With r2SCAN+DMFT on the frontier bands at 600 K, paramagnetic, we obtain for RbSrNb2O6 (space group P4/mmm, No. 123) a m*/m_band (DMFT on the frontier bands) of 1.2, an electronic specific heat coefficient per formula unit (frontier-band DMFT) of 4.9 mJ/(mol K²), a paramagnetic DMFT energy gap in a low-energy model of the frontier bands of 0.0 eV and a screened local moment along a single axis in paramagnetic frontier-band DMFT of 0.1 μB.